Q: What does r²SCAN+rVV10 give for TiNbSe4 (space group P2/m)?
A: The density of states at the Fermi level is 0.42 per eV per atom.

Q: What does r²SCAN give for Sn₂Ni₇SiP₂ (space group I4/mmm, No. 139)?
A: The density of states at the Fermi level is 0.30 per eV per atom.

Task: estimate the r²SCAN result for Ni₅Ge₃ (space group C2/c, No. 15).
Answer: density of states at the Fermi level 0.56 per eV per atom

Task: estimate the r²SCAN result for Pd₃TiSr₂Sb₄ (space group P4̄m2, No. 115).
Answer: density of states at the Fermi level 0.29 per eV per atom

Q: What does r²SCAN give for GaPt₃Pd₆ (space group P2₁/m, No. 11)?
A: The density of states at the Fermi level is 1.10 per eV per atom.

Task: estimate the r²SCAN result for InCuY₂ (space group Fm3̄m, No. 225).
Answer: density of states at the Fermi level 0.61 per eV per atom

Task: estimate the r²SCAN result for Ru₂La₂Ca₃ (space group C2/m, No. 12).
Answer: density of states at the Fermi level 0.65 per eV per atom

Task: estimate the r²SCAN+U result for GdNi2O4 (space group Fd-3m).
Answer: density of states at the Fermi level 0.52 per eV per atom

Task: estimate the r²SCAN result for AlSrSi (space group P6̄m2, No. 187).
Answer: density of states at the Fermi level 0.41 per eV per atom

Q: What does r²SCAN give for Ga₂Mg₃Sr₂ (space group C2/m, No. 12)?
A: The density of states at the Fermi level is 0.50 per eV per atom.

Q: What does r²SCAN give for Ga₂IrCoFe₂Ti₂ (space group P4̄m2, No. 115)?
A: The density of states at the Fermi level is 0.058 per eV per atom.

Task: estimate the r²SCAN result for Sn₄Zn (space group I4/mmm, No. 139).
Answer: density of states at the Fermi level 0.44 per eV per atom

Task: estimate the r²SCAN result for ZnNiZr (space group P6̄2m, No. 189).
Answer: density of states at the Fermi level 0.65 per eV per atom

Task: estimate the r²SCAN result for Ni₄Ti₂ZrAs₄ (space group Pm, No. 6).
Answer: density of states at the Fermi level 0.21 per eV per atom

Q: What does r²SCAN give for Ag₅Pt (space group Cmmm, No. 65)?
A: The density of states at the Fermi level is 0.24 per eV per atom.

Q: What does r²SCAN give for PtTa₈ (space group Fmmm, No. 69)?
A: The density of states at the Fermi level is 0.82 per eV per atom.